Calculated properties

With r2SCAN+rVV10, we obtain for hexagonal Hf(0001)/monoclinic Pt₆Si₅(001) a work of separation of 4.57 J/m², a shortest distance across of 2.66 Å and a contact potential of -0.471 eV.